First-principles data

r2SCAN+rVV10 gives a neutral Mn-on-Au antisite (site 2 of 3) in MnAu5Cu2 (space group Pbam) (32-atom cell) a density of states N(E) averaged over approximately E_F ± 0.4 eV of 0.310 states/eV per atom, a spin polarization around the Fermi energy of -14.28 %, a total spin magnetic moment of the cell of 22.28 μB and a largest atomic spin magnetic moment of 4.318 μB. SOGGA11 predicts that L12 InPt3 (space group Pm-3m, #221) has a density of states N(E) averaged over approximately E_F ± 0.4 eV of 0.701 states/eV per atom. DFT-PBEsol predicts that Cl incorporated on the O sublattice in spinel Mg2O4V (6.25% Cl) has a density of states N(E) averaged over approximately E_F ± 0.4 eV of 0.361 states/eV per atom, a spin polarization around the Fermi energy of 99.74 %, a total spin magnetic moment of the cell of 5 μB and a largest atomic spin magnetic moment of 1.342 μB. DFT (LDA) gives monoclinic Ba4Ga2O (space group P2_1/m, #11) a density of states N(E) averaged over approximately E_F ± 0.4 eV of 0.736 states/eV per atom.